BaCdSiSe4 in Ama2 | HSE06 | calculated energy gap: 3.05 eV
RuSi in Cmcm | r2SCAN+rVV10 | volume: 13.0 A^3/atom
Zn3Be8GaTe12 in P1 | r2SCANh | calculated band gap with SOC: 1.12 eV | energy relative to competing phases: 62 meV atom⁻¹
SrPbF4 in P4/mmm | r2SCAN+rVV10 | shear modulus of elasticity: 30 GPa | tensile modulus: 79 GPa
InAl3P4 in I-42m, (102) surface | r2SCAN | IP: 5.88 eV
Cu12Co2Te13 in P1, (001) surface, slab: large | RPBE | RPBE adsorption energy of H: -0.21 eV | RPBE adsorption energy of S: -1.36 eV | DFT-RPBE ΔΔE_ads(H − S): 1.15 eV
TlY7Sc8O16(O2)8 in Cm | HSE06 | calculated energy gap: 4.20 eV
YMgB5O10 in P2_1/c | r2SCAN | magnetic moment: 0.00 μ_B/atom
M'-GdTaO4 | r2SCAN | calculated density: 8.81 g/cm³ | energy relative to competing phases: -63 meV atom⁻¹ | cohesive energy of the solid: 7.40 eV per atom
Ba7SrPb6Ti2O24 in R32 | HSE06 | calculated band gap with SOC: 1.90 eV | calculated density: 7.85 g/cm³ | energy relative to competing phases: 28 meV atom⁻¹
HfCl2 in P63/mmc, (0001) surface | HSE06, as a correction to r2SCAN+rVV10 | E_vac − E_VBM (HSE06): 3.93 eV | hybrid-functional (HSE06) electron affinity at the most stable facet: 2.61 eV
Li8Sn11SBr32 in C2/m | HSEsol | volume: 31.3 A^3/atom
Mg3HfSn4I18 in P3 | HSE06 | formation energy: -0.84 eV per atom
AgAl31O48 in R3 | r2SCAN | calculated density: 4.13 g/cm³ | energy relative to competing phases: 28 meV atom⁻¹ | cohesive energy of the solid: 6.32 eV per atom
SbTe5 in P2/m | r2SCAN+rVV10 | calculated density: 6.64 g/cm³ | energy relative to competing phases: 67 meV atom⁻¹ | cohesive energy of the solid: 2.54 eV per atom | total DOS at the Fermi energy: 0.46 per eV per atom
HfZrO2S2 in P2_1, tellurium atom occupying a sulfur lattice site (Te_S) | the study of a defect (r2SCAN, against HSE06's band edges) | defect formation enthalpy at mid-gap EF under the growth conditions most favourable to the defect: 1.31 eV
SrZn2As2 in P-3m1 | r2SCAN | magnetic moment: 0.00 μ_B/atom
Ti2V2Mn3Co in R-3m, (0001) surface plane | r2SCAN | WF: 3.90 eV
Ca3Sc8In3S16 in C2/m | r2SCAN+rVV10 | volume: 21.9 A^3/atom
antiperovskite Rb3AuO in Pm-3m | r2SCAN+rVV10 | shear modulus of elasticity: 11 GPa | tensile modulus: 28 GPa
Be2Si2C3 in P-4m2 | GW (G0W0@r2SCAN) | calculated energy gap: 1.50 eV
K10Na8Ge16O in P1 | HSE06 | volume: 30.7 A^3/atom
Hg2CdZnTe4 in I-4 | HSE06 | calculated direct band gap: 0.89 eV | calculated band gap with SOC: 0.58 eV
HfTaN3 in R3c | r2SCAN | magnetic moment: 0.00 μ_B/atom